Compound	Symmetry	System	Functional	Remark	Result
bixbyite In2O3	Ia-3	W on In's site next to interstitial O, charge +1, C1 symmetry, local vibrational mode: the 4th highest of 5, mostly of atoms other than the defect's O	DFT-r2SCAN	its lab check passed, but had no case like this	ν_harm(¹⁸O) − ν_harm(¹⁶O) for isotopic substitution of the defect O -3.0 cm-1
oxidative-addition intermediate for Mo(CO)5(g) + HBr(g) → MoHBr(CO)5(g)	-	singlet, with both the old and the new bonds	PW6B95-D3(BJ)//ωB97X-D3(BJ) (ωB97X-V for some structures)	not checked against measurements	ΔH(298 K) relative to separated reactants -47.9 kJ/mol